Within r²SCAN, H_i near the a-HfO$_2$/a-Al$_2$O$_3$ interface (host a-Al$_2$O$_3$, depth from interface 1: 1.9 Å, bonded neighbors: 1 O at q = +1, 2 Al at q = -1) (remark: one site in one model; shallow levels aren't counted) is found to have a stable charge state q at E$_F$ = E$_V$ (amorphous HfO$_2$) of 1 e and a defect charge state with the Fermi level at the conduction band edge of amorphous HfO$_2$ of -1 e.
H_i near the a-HfO$_2$/a-SiO$_2$ interface (host a-HfO$_2$, depth from interface 1: 0.8 Å, bonded neighbors: 1 O at q = +1, 2 Hf at q = -1) was studied in r²SCAN (remark: one site in one model; shallow levels aren't counted), where its stable charge state q at E$_F$ = E$_V$ (amorphous HfO$_2$) equals 1 e and its defect charge state with the Fermi level at the conduction band edge of amorphous HfO$_2$ equals -1 e.